First-principles data

When a PKA on the O sublattice of GaInO$_{4}$Zn (layered Ga/Zn-ordered structure (b < a < c), 2 Ga + 2 Zn bonded neighbours, 182-atom box, T = 0 K, kick [-0.03 -1 -0.16], 44° off the nearest bond direction, miss distance 0.7 Å to the Ga atom 3.9 Å ahead) is calculated with r²SCAN molecular dynamics (remark: may be off, as a trajectory didn't conserve energy well), the farthest excursion of the struck atom (after a recoil of 15.7 eV) is 3.46 Å and the farthest excursion of the struck atom (after a recoil of 17.2 eV) is 4.98 Å. When a recoiling Al atom in AlSb (F-43m) (bonded to 4 Sb, 144-atom cell at 0 K, kicked along [1 1 0.17], 28° from pointing at a bonded neighbour, on a line that passes 0.5 Å from the Al atom 4.3 Å ahead) is calculated with r²SCAN molecular dynamics, the farthest excursion of the struck atom (after a recoil of 17.2 eV) is 7.36 Å.